O vacancy defect near the polar-face SiO2/4H-SiC interface, model no. 3, 5.3 Å into a-SiO2 from interface 1 (a-SiO2 on Si-face (0001) 4H-SiC), 2 Si neighbors | r²SCAN (remark: one site in one model; not converged with the cell's size; the same calculation in HSE06 missed its lab check) | effective correlation energy U (charge +1) -2.11 eV